Calculated properties

When a (010)-oriented MgV$_2$O$_6$ surface (No. 12) (5.2 Å film) is calculated with HSEsol, the electron affinity (EA) is 4.7 eV. We ran GGA-PBEsol on a (11$\bar{2}$0)-oriented Sn$_2$GeSeTe$_2$ surface (No. 156) (6.5 Å film) and found that its electron affinity (EA) is 4.3 eV. When a nanosheet of alpha-PbO (1 layer) is calculated with LDA, the electron affinity (EA) is 2.2 eV. We ran r2SCAN+rVV10 on a (010)-oriented LiPbOI surface (No. 12) (10.1 Å film) and found that its electron affinity (EA) is 3.0 eV.